## Zn on Si's site near the interface of amorphous SiO2 on amorphous InGaZnO4, 1.1 Å into the amorphous SiO2 from interface 1, at a site bonded to 4 O, Fermi level at the VBM of amorphous InGaZnO4, against hcp Zn and Si
HISS results
remark: one site in one model; includes a wider rearrangement of the stack; not converged with the cell's size; a hybrid's energy for a metal is a doubtful reference; not checked against measurements
formation energy (charge 0): 7.83 eV
formation energy (charge -1): 9.56 eV
formation energy (charge -2): 11.37 eV

## CH2CH2OH/Rh(111) with 1.9 EtCp nm⁻² preadsorbed, slab area 1.57 × 10⁻¹⁴ cm² per cell
r2SCAN+rVV10//rev-vdW-DF2 results
remark: the same calculation in rev-vdW-DF2 missed its lab check on clean surfaces; the slab's lower magnetic state isn't used
formation energy (against CH4(g), H2O(g) and H2(g)): 1.65 eV